The (100) surface of Hf5C4N (space group C2/m) (14.1 Å film) was studied in BEEF-vdW, where its computed bandgap energy equals 0.0 eV.

Within DFT-HSE06, nickel metasilicate (space group #15) is found to have a computed bandgap energy of 4.7 eV.

the RhAsTe (001) surface (space group #198) (12.3 Å thick film) was studied in OFR2, where its computed bandgap energy equals 0.2 eV.

Within OFR2, Y5SbBi4 (space group I4/m) is found to have a computed bandgap energy of 0.0 eV.